## Li2Pd (P6/mmm), structure optimized with r2SCAN
LAK + Boltzmann transport with a constant mean free path results
remark: the same calculation in r2SCAN missed its lab check; the lattice has imaginary phonons at 295 K in one or more functionals; so anisotropic that a polycrystal's value can lie far from the mean
apparent carrier density from the size of the mean Hall coefficient at 295 K: 2.93 ×10²² cm⁻³
Hall mobility at 295 K per nm of mean free path: 1.70 cm²/(V s)

## Hf5CuPb3 (P63/mcm), r2SCAN structure
r2SCAN + Boltzmann transport with a constant mean free path results
remark: this method missed its lab check; may not be converged; the bands' parts of the mean Hall coefficient nearly cancel, so unequal scattering could change even its sign; so anisotropic that a polycrystal's value can lie far from the mean
apparent carrier density from the size of the mean Hall coefficient at 295 K: 12.3 ×10²² cm⁻³
Hall mobility at 295 K per nm of mean free path: 0.263 cm²/(V s)

## Ta2AlC MAX phase (P63/mmc), r2SCAN structure
r2SCAN + Boltzmann transport with a constant mean free path results
remark: this method missed its lab check; so anisotropic that a polycrystal's value can lie far from the mean
apparent carrier density from the size of the mean Hall coefficient at 295 K: 2.04 ×10²² cm⁻³
Hall mobility at 295 K per nm of mean free path: 2.22 cm²/(V s)

## ZrNiSi (Pnma), r2SCAN structure, axes b < a < c
r2SCAN + spin-orbit coupling + Boltzmann transport with a constant mean free path results
remark: the same calculation in r2SCAN missed its lab check
apparent carrier density from the size of the mean Hall coefficient at 295 K: 0.333 ×10²² cm⁻³
Hall mobility at 295 K per nm of mean free path: 2.02 cm²/(V s)

## CaSi2 (I4_1/amd), structure optimized with r2SCAN
PBEsol + Boltzmann transport with a constant mean free path results
remark: the same calculation in r2SCAN missed its lab check
apparent carrier density from the size of the mean Hall coefficient at 295 K: 6.33 ×10²² cm⁻³
Hall mobility at 295 K per nm of mean free path: 0.467 cm²/(V s)

## Ga3Nb (I4/mmm), structure optimized with r2SCAN
r2SCAN + Boltzmann transport with a constant mean free path results
remark: this method missed its lab check; the bands' parts of the mean Hall coefficient nearly cancel, so unequal scattering could change even its sign
apparent carrier density from the size of the mean Hall coefficient at 295 K: 1.51 ×10²² cm⁻³
Hall mobility at 295 K per nm of mean free path: 0.774 cm²/(V s)

## B2LuRh3 (P6/mmm), structure optimized with r2SCAN
LAK + Boltzmann transport with a constant mean free path results
remark: the same calculation in r2SCAN missed its lab check; may not be converged; so anisotropic that a polycrystal's value can lie far from the mean
apparent carrier density from the size of the mean Hall coefficient at 295 K: 3.10 ×10²² cm⁻³
Hall mobility at 295 K per nm of mean free path: 1.60 cm²/(V s)

## CaCu5-type Cu5Y, structure optimized with r2SCAN
PBEsol + Boltzmann transport with a constant mean free path results
remark: the same calculation in r2SCAN missed its lab check; so anisotropic that a polycrystal's value can lie far from the mean
apparent carrier density from the size of the mean Hall coefficient at 295 K: 4.08 ×10²² cm⁻³
Hall mobility at 295 K per nm of mean free path: 1.59 cm²/(V s)

## B2 ScRh (Pm-3m), r2SCAN structure
r2SCAN + spin-orbit coupling + Boltzmann transport with a constant mean free path results
remark: the same calculation in r2SCAN missed its lab check
apparent carrier density from the size of the mean Hall coefficient at 295 K: 3.87 ×10²² cm⁻³
Hall mobility at 295 K per nm of mean free path: 0.898 cm²/(V s)

## Pt2Al3 (P-3m1), r2SCAN structure
r2SCAN + spin-orbit coupling + Boltzmann transport with a constant mean free path results
remark: the same calculation in r2SCAN missed its lab check
apparent carrier density from the size of the mean Hall coefficient at 295 K: 1.41 ×10²² cm⁻³
Hall mobility at 295 K per nm of mean free path: 2.49 cm²/(V s)

## BaPtSb (P-6m2), structure optimized with r2SCAN
LAK + Boltzmann transport with a constant mean free path results
remark: the same calculation in r2SCAN missed its lab check; without dispersion, so weakly bound layers or chains may lie too far apart; so anisotropic that a polycrystal's value can lie far from the mean
apparent carrier density from the size of the mean Hall coefficient at 295 K: 0.933 ×10²² cm⁻³
Hall mobility at 295 K per nm of mean free path: 3.67 cm²/(V s)

## GaHfPt (P-62c), structure optimized with r2SCAN
HSE06 + Boltzmann transport with a constant mean free path results
remark: the same calculation in r2SCAN missed its lab check; so anisotropic that a polycrystal's value can lie far from the mean
apparent carrier density from the size of the mean Hall coefficient at 295 K: 0.504 ×10²² cm⁻³
Hall mobility at 295 K per nm of mean free path: 2.66 cm²/(V s)

## half-Heusler InLiSn, structure optimized with r2SCAN
LAK + Boltzmann transport with a constant mean free path results
remark: the same calculation in r2SCAN missed its lab check; its Fermi surface is small, so slight doping could change this greatly
apparent carrier density from the size of the mean Hall coefficient at 295 K: 0.0328 ×10²² cm⁻³
Hall mobility at 295 K per nm of mean free path: 3.12 cm²/(V s)

## CuLi2Sn (F-43m), structure optimized with r2SCAN
HSE06 + Boltzmann transport with a constant mean free path results
remark: the same calculation in r2SCAN missed its lab check
apparent carrier density from the size of the mean Hall coefficient at 295 K: 2.89 ×10²² cm⁻³
Hall mobility at 295 K per nm of mean free path: 1.93 cm²/(V s)

## GeILa (P-3m1), structure optimized with r2SCAN
PBEsol + Boltzmann transport with a constant mean free path results
remark: the same calculation in r2SCAN missed its lab check; without dispersion, so weakly bound layers or chains may lie too far apart; so anisotropic that a polycrystal's value can lie far from the mean; numerically unsure, as it hardly conducts in one direction
apparent carrier density from the size of the mean Hall coefficient at 295 K: 0.274 ×10²² cm⁻³

## Au5Sr (P6/mmm), structure optimized with r2SCAN
HSE06 + Boltzmann transport with a constant mean free path results
remark: the same calculation in r2SCAN missed its lab check
apparent carrier density from the size of the mean Hall coefficient at 295 K: 2.01 ×10²² cm⁻³
Hall mobility at 295 K per nm of mean free path: 2.38 cm²/(V s)

## anti-CdI2-type Ti2O (P-3m1), r2SCAN structure
PBEsol + Boltzmann transport with a constant mean free path results
remark: the same calculation in r2SCAN missed its lab check
apparent carrier density from the size of the mean Hall coefficient at 295 K: 2.30 ×10²² cm⁻³
Hall mobility at 295 K per nm of mean free path: 1.68 cm²/(V s)

## In4Sr (I4/mmm), structure optimized with r2SCAN
PBEsol + Boltzmann transport with a constant mean free path results
remark: the same calculation in r2SCAN missed its lab check; so anisotropic that a polycrystal's value can lie far from the mean
apparent carrier density from the size of the mean Hall coefficient at 295 K: 3.07 ×10²² cm⁻³
Hall mobility at 295 K per nm of mean free path: 0.750 cm²/(V s)

## ThCr2Si2-type SrPd2Sb2 (I4/mmm), r2SCAN structure
LAK + Boltzmann transport with a constant mean free path results
remark: the same calculation in r2SCAN missed its lab check
apparent carrier density from the size of the mean Hall coefficient at 295 K: 14.9 ×10²² cm⁻³
Hall mobility at 295 K per nm of mean free path: 0.272 cm²/(V s)

## AlAu2Zr3 (Fd-3m), structure optimized with r2SCAN
r2SCAN + Boltzmann transport with a constant mean free path results
remark: this method missed its lab check; the bands' parts of the mean Hall coefficient nearly cancel, so unequal scattering could change even its sign
apparent carrier density from the size of the mean Hall coefficient at 295 K: 1.18 ×10²² cm⁻³
Hall mobility at 295 K per nm of mean free path: 1.77 cm²/(V s)

## AlCLa3 (Pm-3m), structure optimized with r2SCAN
r2SCAN + spin-orbit coupling + Boltzmann transport with a constant mean free path results
remark: the same calculation in r2SCAN missed its lab check
apparent carrier density from the size of the mean Hall coefficient at 295 K: 0.956 ×10²² cm⁻³
Hall mobility at 295 K per nm of mean free path: 1.77 cm²/(V s)

## V5Si3 (I4/mcm), r2SCAN structure
HSE06 + Boltzmann transport with a constant mean free path results
remark: the same calculation in r2SCAN missed its lab check; the mean Hall coefficient's sign depends on the scattering that is assumed
apparent carrier density from the size of the mean Hall coefficient at 295 K: 1.22 ×10²² cm⁻³
Hall mobility at 295 K per nm of mean free path: 1.55 cm²/(V s)

## AsNiPd (P-62m), structure optimized with r2SCAN
PBEsol + Boltzmann transport with a constant mean free path results
remark: the same calculation in r2SCAN missed its lab check
apparent carrier density from the size of the mean Hall coefficient at 295 K: 10.9 ×10²² cm⁻³
Hall mobility at 295 K per nm of mean free path: 0.455 cm²/(V s)

## B2Lu3Ni7 (P6_3/mmc), structure optimized with r2SCAN
r2SCAN + spin-orbit coupling + Boltzmann transport with a constant mean free path results
remark: the same calculation in r2SCAN missed its lab check
apparent carrier density from the size of the mean Hall coefficient at 295 K: 2.52 ×10²² cm⁻³
Hall mobility at 295 K per nm of mean free path: 1.33 cm²/(V s)

## Pb5Rh4 (Fmmm), r2SCAN-relaxed structure, a < b < c
LAK + Boltzmann transport with a constant mean free path results
remark: the same calculation in r2SCAN missed its lab check
apparent carrier density from the size of the mean Hall coefficient at 295 K: 2.08 ×10²² cm⁻³
Hall mobility at 295 K per nm of mean free path: 1.12 cm²/(V s)

## B2GaRh5Sc2 (P4/mbm), structure optimized with r2SCAN
PBEsol + Boltzmann transport with a constant mean free path results
remark: the same calculation in r2SCAN missed its lab check; so anisotropic that a polycrystal's value can lie far from the mean
apparent carrier density from the size of the mean Hall coefficient at 295 K: 0.478 ×10²² cm⁻³
Hall mobility at 295 K per nm of mean free path: 4.56 cm²/(V s)

## In4Li5 (P-3m1), structure optimized with r2SCAN
HSE06 + Boltzmann transport with a constant mean free path results
remark: the same calculation in r2SCAN missed its lab check
apparent carrier density from the size of the mean Hall coefficient at 295 K: 0.804 ×10²² cm⁻³
Hall mobility at 295 K per nm of mean free path: 3.17 cm²/(V s)

## B4MgOs3 (Cmcm), geometry optimized at the r²SCAN level, axis convention a < c < b
r2SCAN + spin-orbit coupling + Boltzmann transport with a constant mean free path results
remark: the same calculation in r2SCAN missed its lab check; so anisotropic that a polycrystal's value can lie far from the mean
apparent carrier density from the size of the mean Hall coefficient at 295 K: 11.7 ×10²² cm⁻³
Hall mobility at 295 K per nm of mean free path: 0.300 cm²/(V s)

## NiP2Zr (P4/nmm), structure optimized with r2SCAN
PBEsol + Boltzmann transport with a constant mean free path results
remark: the same calculation in r2SCAN missed its lab check; so anisotropic that a polycrystal's value can lie far from the mean
apparent carrier density from the size of the mean Hall coefficient at 295 K: 3.42 ×10²² cm⁻³
Hall mobility at 295 K per nm of mean free path: 0.914 cm²/(V s)

## Al2CuIr (Cmme), geometry optimized at the r²SCAN level, axis convention a < c < b
PBEsol + Boltzmann transport with a constant mean free path results
remark: the same calculation in r2SCAN missed its lab check; so anisotropic that a polycrystal's value can lie far from the mean
apparent carrier density from the size of the mean Hall coefficient at 295 K: 1.10 ×10²² cm⁻³
Hall mobility at 295 K per nm of mean free path: 0.828 cm²/(V s)

## koutekite (As2Cu5), r2SCAN cell and atomic positions, with b > a > c
r2SCAN + Boltzmann transport with a constant mean free path results
remark: this method missed its lab check; the bands' parts of the mean Hall coefficient nearly cancel, so unequal scattering could change even its sign
apparent carrier density from the size of the mean Hall coefficient at 295 K: 6.01 ×10²² cm⁻³
Hall mobility at 295 K per nm of mean free path: 0.743 cm²/(V s)

## Al4La (I4/mmm), structure optimized with r2SCAN
r2SCAN + spin-orbit coupling + Boltzmann transport with a constant mean free path results
remark: the same calculation in r2SCAN missed its lab check
apparent carrier density from the size of the mean Hall coefficient at 295 K: 2.16 ×10²² cm⁻³
Hall mobility at 295 K per nm of mean free path: 2.16 cm²/(V s)